PET-OMat-S (machine-learned potential) predicts that a neutral Mo monovacancy (site 3 of 3) in Mo3TaS6Se2 (P3m1) (36-atom supercell, elemental reference states) (remark: doubtful: it includes the strain energy of another functional's geometry) has an E_f of 6.0 eV.
GGA-PBE gives the (100) surface of Cu2NiSn (Pmn21) (4.3 Å film) a density of electronic states g(E) within roughly 0.2 eV on either side of the Fermi level of 0.592 states/eV per atom.
HSEsol gives the (010) surface of Cd3Zn2S5 (Cm) (8.1 Å film) a calculated Eg of 2.8 eV.
HSEsol gives the (11-20) surface of Al4P2AsSb (R3m) (10.0 Å film) an ionization potential of 5.4 eV.
When AlP (phase not stated) is measured, the smallest direct gap is 3.62 eV (77 K). GGA-PBE gives wurtzite AlP (P63mc) a calculated Eg^dir of 2.415 eV.
When Al2O3 (phase not stated) is measured, the mean surface energy is 0.905 J/m² (polycrystal). GGA-PBE gives the theta-Al2O3 (100) surface (17.4 Å thick) a surface energy σ of 0.6 J/m^2.
HSE06@PBE predicts that the InGaAlP3 (010) surface (Imm2) (7.9 Å thick) has an E_vac − E_CBM of 3.9 eV.
MACE-MPA-0+D3(BJ) (machine-learned potential) gives a Sb-for-Mg substitution in ordered Mg0.5Zn0.5O (P-4m2) (sublattice concentration 1/8) a substitution energy of 5.2 eV.
LDA predicts that a Sn-for-Al substitution in ordered Ga0.5Al0.5P0.5As0.5 (R3m) (sublattice concentration 1/7) (remark: doubtful: it includes the strain energy of another functional's geometry) has a substitution energy of 1.9 eV.
HSE gives the ordered AlP0.2As0.8 (100) surface (I-4m2) (6.0 Å thick) an ionization potential of 5.9 eV.
PW91 predicts that the K4ZnP2 (11-20) surface (R-3m) (14.2 Å thick) has an ionization potential of 2.8 eV.
GGA-PBEsol predicts that the InAlO3 (11-20) surface (R3m) (8.1 Å thick) has a surface energy σ of 1.4 J/m^2.
GGA-PBE predicts that ordered Hf0.5Ti0.5O2 (Pc) has a volume per atom of 11 Å^3/atom.
GGA-PBE predicts that the Li2ScAg2 (110) surface (C2/m) (6.9 Å thick) has an E_vac − EF of 2.9 eV.
TPSS gives a Sb-for-Ge substitution (site 2 of 6) in ordered Sn0.25Si0.25Ge0.5 (Pm) (sublattice concentration 1/12) (remark: doubtful) a density of electronic states g(E) within roughly 0.4 eV on either side of the Fermi level of 0.154 states/eV per atom.
LDA predicts that ScGa3O6 (R3) (remark: doubtful: it includes the strain energy of another functional's geometry) has an E_form of -2.6 eV per atom.